First-principles data

BaIr2 (P4332), neutral Ir vacancy, 24-atom cell by AM05 (remark: doubtful: the cell's symmetry or starting geometry may have kept it from a lower structure) => average DOS within approximately ±0.4 eV of the Fermi level 0.735 states/eV per atom
(110) AlFe2Mo surface (No. 225), 8.2 Å thick film by EAM (force field) (remark: not the ground state) => γ_surf 1.61 J m-2
D019 WCo3 (P63/mmc), Sb substituting for Co, 1 in 18 by DFT-r2SCAN => average DOS within approximately ±0.4 eV of the Fermi level 0.650 states/eV per atom, spin polarisation in the vicinity of the Fermi level 12.54 %, total magnetic moment per cell 9.889 μ_B, maximum spin magnetic moment on a single atom 1.080 μ_B
NiNbBaAs2 (No. 119), neutral barium vacancy (V(Ba)), vs. pure elements, 25 atoms/cell by DFT-r2SCAN => formation energy 2.20 eV
WNa3O4Cl (No. 129), phosphorus on the oxygen site (P(O)), 1 in every 16 substituted by MS0 => calculated largest eigenvalue gap in the neighborhood of the Fermi level 1.844 eV, calculated gap between the highest occupied and lowest unoccupied levels 1.075 eV
(11-20) SnFeLa2O6 surface (No. 148), 11.6 Å thick film by r²SCAN+rVV10 (remark: not the ground state) => magnetization M 0.50 μB per atom
Ni4Ir, (100)-oriented film, ~8 Å slab cut parallel to the {310} planes of the cubic parent structure by DFT-r2SCAN => average DOS within approximately ±0.2 eV of the Fermi level 1.052 states/eV per atom, spin polarisation in the vicinity of the Fermi level -60.56 %, maximum spin magnetic moment on a single atom 0.971 μ_B
(11-20) MoTi3C4 surface (No. 166), 7.6 Å thick film by rev-vdW-DF2 => average DOS within approximately ±0.2 eV of the Fermi level 0.389 states/eV per atom
alpha-TeVO4 (No. 14) by PBEsol+DMFT => highest long-lived on-site d-electron moment in the paramagnetic (PM) phase 0.992 μ_B, maximum instantaneous local moment of a d shell 1.566 μ_B
Al2ScCu3SiSe8 (No. 81) by DFT-r2SCAN (remark: doubtful) => directionally averaged hole effective mass (harmonic mean) 1.142 m_e
(100) Sc2La2Ge2N surface (No. 139), 8.7 Å thick film by DFT-PBEsol => average DOS within approximately ±0.2 eV of the Fermi level 0.734 states/eV per atom
Sr4Pd6Cu2SnSb7 (P1), close pair by DFT-PBEsol (remark: doubtful: the cells may differ in a second way, such as a distortion that only some of them made, so their differences needn't come from the stated change) => defect pairing energy (negative when pairing is favourable) -0.117 eV